Computed values

vdW-DF3-opt2 run on B2 InLa finished: ΔEf = -0.5 eV atom⁻¹
optB88-vdW run on orthorhombic Pb2SSe2Sn (Imm2) finished: ΔEf = -0.6 eV atom⁻¹